DFT results

1. Ba3Au3Sn8 (C2/m, #12): r²SCAN theoretical E_g 0.0 eV
2. K2Tl3PuO6 (C2/m): r²SCAN theoretical E_g 1.4 eV
3. FrAl2F7 (P2/m, #10): HSE06 theoretical E_g 8.7 eV
4. Ca5Mn4O9 (Cm, #8): HSE06 theoretical E_g 3.9 eV
5. PbCu2F6 (C2/m): r²SCAN theoretical E_g 1.4 eV
6. V4CrMn (P4/mmm, #123): r²SCAN theoretical E_g 0.0 eV
7. Na3As-type lithium phosphide: GW (G0W0 from r²SCAN) theoretical E_g 1.8 eV
8. Sc11Pt4Ga9 (Cmmm, #65): r²SCAN theoretical E_g 0.0 eV